## Ta2FeS6 (space group #12), isolated sheet, 2 layers
SCAN+rVV10 results
total magnetic moment per atom: 0.25 μ_B/atom

## W2Ta(001) surface (space group #12), 12.1 Å film
N12 results
electron work function: 3.49 eV

## Ru4WTa5 (space group #123)
SOGGA results
N(E) within ~0.2 eV of E_F: 1.016 states/eV per atom

## Pb7S2Te5 (space group #2), Ge on the Pb site (next to 3 S and 3 Te), 1 in 14
SCAN+rVV10 results
remark: doubtful: it includes the strain energy of another functional's geometry
substitution energy E_sub: 0.84 eV

## NpOSe (space group #129)
MS-PBEl results
remark: doubtful
N(E) within ~0.4 eV of E_F: 1.233 states/eV per atom
spin polarization P close to the Fermi level: 99.08 %

## Ga3In2AsSb4(010) surface (space group #44), 4.4 Å film
DFT-LDA results
electron affinity χ: 4.28 eV

## Re2SSe3 (space group #2), isolated sheet, 2 layers
HISS results
calculated min. direct gap: 2.046 eV

## Zn2AgPt3 (space group #123), neutral vacancy on the Zn sublattice, 24-atom cell, from the pure elements
GGA-PBEsol results
ΔE_f: 2.34 eV

## SnCaBa(001) surface (space group #62), 19.1 Å film
optPBE-vdW results
ionization energy: 2.64 eV

## In2PSb(110) surface (space group #122), 6.6 Å film
HSE results
electron affinity χ: 4.33 eV

## IrPTe(001) surface (space group #14), 12.1 Å film
DFT-LDA results
ionization energy: 4.99 eV

## Pd7CuP2 (space group I4/mmm), (100) surface, 7.8 Å film
PET-MAD-S 1.6 (machine-learned potential) results
specific surface energy: 1.35 J/m^2

## B3NPAs (space group #8), neutral N-on-As antisite defect, 24-atom cell
GGA-PBEsol results
remark: doubtful: this method may have relaxed the cell to another structure than the given one
N(E) within ~0.4 eV of E_F: 0.078 states/eV per atom

## Al5Fe (space group #140)
r²SCAN results
unit-cell edge length a: 6.236 Å
c-axis lattice parameter: 9.526 Å

## GaAl3Ca4O10 (space group #8)
GGA-PBEsol results
cell volume per atom: 11.4 A^3/atom

## Ge2Sb4STe7 (space group #6), isolated sheet, 2 layers
r²SCAN results
remark: doubtful
electron work function: 5.62 eV

## NiCaSi2 (space group #15), As on the Si site (4-fold site), 1 in 16
r²SCAN+rVV10+SOC results
remark: doubtful: it includes the strain energy of another functional's geometry
substitution energy E_sub: -0.04 eV

## Be2SnGeP4 (space group I-4)
HSE results
formation energy per atom: -0.30 eV atom⁻¹

## wurtzite-stannite CdLi2GeS4(010) surface, 13.6 Å film
r²SCAN results
ionization energy: 6.29 eV

## Ga3FeMg2(10-10) surface (space group #194), 13.5 Å film
HSE results
remark: doubtful
spin polarization P close to the Fermi level: -0.31 %

## SnCd3K2P4(010) surface (space group #8), 4.3 Å film
HISS results
electron affinity χ: 2.13 eV

## PdSiS3 (space group C2/m)
DFT-LDA results
calculated largest spacing between adjacent energy levels near the Fermi level: 1.022 eV
calculated E_LUMO − E_HOMO: 1.022 eV

## Pd7Rh2(10-10) surface (space group #162), 4.1 Å film
PET-MAD-S 1.6 (machine-learned potential) results
specific surface energy: 2.07 J/m^2

## CuSr2F8 (space group #12)
LDA+U results
maximum spin magnetic moment on a single atom: 0.551 μ_B